Computed values

Q: What does r2SCAN+rVV10 give for a single Co adatom on Cu(100) with Sb in a quarter of its top layer (remark: the adatom is metastable, as it's lower once it enters or rearranges the surface; the added element's arrangement is assumed)?
A: The nearest-neighbour distance to Cu at the preferred adsorption site is 2.37 Å, the height h at the preferred adsorption site, above the top atom of the clean surface is 1.11 Å, the Bader charge at the preferred adsorption site is 0.20 e and the adatom local spin magnetic moment, magnitude, by Hirshfeld analysis at the energetically most favourable site is 2.06 μ_B.